Calculated properties

With transition-state theory on r²SCAN+rVV10, we obtain for the reaction [C4H9S]* + GaMe3 → Me* + [C4H9S]GaMe2 (GaMe3 = trimethylgallium) at a full inhibitor layer of butanethiol (bound by BuSH → C4H9S* + ½ H2; 5.6 per nm²) on bare TiN(100) (1.78 nm² cell, gas at 10 Pa) (remark: not checked against measurements; in the adsorbed product the ligand only bridges to the surface; the reference layer relaxed to a lower form; the separated products may be too high; with estimated vibrations) a Arrhenius activation energy of desorption of the gaseous product (250 °C) of 1.22 eV, a log10 of the prefactor of desorption of the gaseous product in s⁻¹ (250 °C) of 20.4 and a log10 of the rate constant of desorption of the gaseous product in s⁻¹ (250 °C) of 8.7.

With transition-state theory on HSE06-D3(BJ)//r²SCAN+rVV10, we obtain for the reaction C2H6ClSi* + H2 → C2H7ClSi + H* at a full inhibitor layer of dichlorodimethylsilane (bound by SiMe2Cl2 + H* → SiC2H6Cl* + HCl; 2.8 per nm²) on a-SiO₂ with an OH site density of 4.1 sites/nm² (supercell area 1.45 nm², p_gas = 10 Pa) (remark: r2SCAN+rVV10 missed its lab check on layers' densities and losses; one patch of a glass that a learned potential made; the slab has a lower form) a Arrhenius activation energy of the reaction from the adsorbed state (250 °C) of 2.54 eV, a log10 of the rate constant of the reaction from the adsorbed state in s⁻¹ (250 °C) of -14.6, a log10 of the reverse rate constant in s⁻¹ (250 °C) of -2.8 and a log10 of the reaction probability per collision (250 °C) of -27.3.